[LAK] Br₂Cs₂I₂Pt (Pmm2, no. 25): V/N = 46.6 Å^3/atom
[rVV10] NBrCl (P-1), +0.8% biaxial strain in the (100) plane: lowest optical-branch frequency at the BZ center (negative for an imaginary mode) = 38.92 cm^-1